Computed values

[PBEsol] cubic Rb2SiF6 (space group Fm-3m): computed minimum vertical band gap = 7.251 eV
[LDA] ordered ZnS₀.₂Se₀.₆Te₀.₂ (space group #44) (remark: doubtful): directionally averaged hole effective mass (harmonic mean) = 0.253 mₑ